Calculated properties

According to GFN1-xTB (tight binding), orthorhombic ordered Al0.5Ga0.5P0.75As0.25 (space group Amm2) has an energy relative to the composition-weighted average of Ga4P3As and Al4P3As in their Amm2 forms of -43.20 meV atom⁻¹.
According to GGA-PBE, ZrSiN2O (space group Cc) has a cell volume per atom of 15.7 Å3/atom.
At the r2SCAN+rVV10 level, LiCo2GaO4 (space group C2/m) shows a computed bandgap of 0.00 eV.
At the GGA-PBE level, the (110) surface of RbNaClI (space group P4mm) (6.5 Å film) shows an average nearest-neighbor distance of 2.920 angstrom, a vertical distance between the film's topmost and bottommost nuclei of 3.501 angstrom and a separation of the closest pair of atoms of 2.641 angstrom.
According to vdW-DF, the (11-20) face of trigonal ordered Mg0.25Zn0.75O (space group P3m1) (t_film = 6.5 Å) has an ionisation energy of 5.78 eV.
At the LDA level, the (11-20) face of trigonal ordered InAs0.5P0.5 (space group P3m1) (t_film = 4.2 Å) shows an electron affinity (EA) of 3.78 eV.
At the MACE-MPA-0 (machine-learned potential) level, the (0 1 0) face of orthorhombic intermetallic NiAl3 (space group Pnma) (t_film = 11.0 Å) shows a γ_surf of 1.46 J m-2.
According to r2SCAN+rVV10, tetragonal ordered Ba0.25Sr0.75FCl (space group I4mm) has a computed bandgap of 6.25 eV.